Computed values

ThSi2-type YSi₂ in #141, Lu substituting for Y (LuY), substitution level 1/10 by hybrid DFT (HSE06) => electronic density of states near the Fermi level (within about 0.4 eV) 0.336 states/eV per atom